| Crystal | System | Functional | Remark | Arrhenius activation energy of molecular desorption (250 °C) [eV] | Log10 of the rate constant of molecular desorption in s⁻¹ (150 °C) | Log10 of the rate constant of molecular desorption in s⁻¹ (250 °C) | Log10 of the rate constant of molecular desorption in s⁻¹ (350 °C) | Log10 of the rate constant of molecular desorption in s⁻¹ (450 °C) |
|---|---|---|---|---|---|---|---|---|
| SiOCH model surface of methylated a-SiO2 (2.8 Si-CH3/nm², 1.4 OH/nm²) | acetylacetone (enol) adsorbed, lateral cell area: 1.45 nm² | transition-state theory on ωB97M-V//r2SCAN+rVV10 | not checked against measurements; one patch of a glass that a learned potential made; the slab may have a lower form | 0.76 | 8.5 | 10.2 | 11.4 | 12.2 |